Simulation summary

With DFT-r2SCAN, we obtain for CeGdNi2 in #38 a volume of 20 Å³ per atom.

Calculations on PbGeTeSe in #31 with DFT-PBE yield a magnetic moment of 0.0 μB per atom.

Calculations on YBeZrN3 in #63 with DFT-r2SCAN yield a density of 5.48 g/cm³, an energy above competing phases of 63 meV/atom and a cohesive energy of 6.31 eV/atom.

Calculations on Li4GeSe4 in #42 with DFT-r2SCAN yield a magnetic moment of 0.0 μB per atom.